Simulation summary

LaCuHgAu (C2/m), 2 + 2 superlattice / r2SCAN meta-GGA / average distance from Au to its 10 nearest neighbors: 2.988 angstrom / average distance from Hg to its 10 nearest neighbors: 3.089 angstrom